DFT results

| compound | space group | system | theory | result |
|---|---|---|---|---|
| Sc4CSb2 | I4/mmm | Sn substituting for Sb, 1 in 10 | DFT-r2SCAN | D(E) averaged from about 0.4 eV below to about 0.4 eV above EF 0.710 states/eV per atom |
| Cu1 Mg1 Sb1 | Cmc2_1 | neutral lithium interstitial, calculated in a cell of 24 atoms | DFT-PBEsol | D(E) averaged from about 0.4 eV below to about 0.4 eV above EF 0.211 states/eV per atom |
| Ga2 Ni5 Pt1 | I4/mmm | neutral nickel vacancy (next to 4 Ga, 6 Ni and 2 Pt), calculated in a cell of 32 atoms | DFT-PBEsol | D(E) averaged from about 0.4 eV below to about 0.4 eV above EF 1.019 states/eV per atom; spin polarization around the Fermi energy -24.11 %; total spin magnetic moment of the cell 5.056 μB; largest local magnetic moment (spin contribution) 0.364 μB |
| Pt4 Si1 | P4/nmm | neutral hydrogen interstitial, calculated in a cell of 40 atoms | optB88-vdW | D(E) averaged from about 0.4 eV below to about 0.4 eV above EF 0.591 states/eV per atom |